DFT results

r2SCAN gives a (20-1)-oriented surface of Ca3Li4Si2N6 [C2/m, monoclinic] a VBM depth below vacuum of 3.15 eV.

r2SCAN predicts that a (110)-oriented surface of Ga2SiSe [I-42d, tetragonal] has a VBM depth below vacuum of 5.22 eV.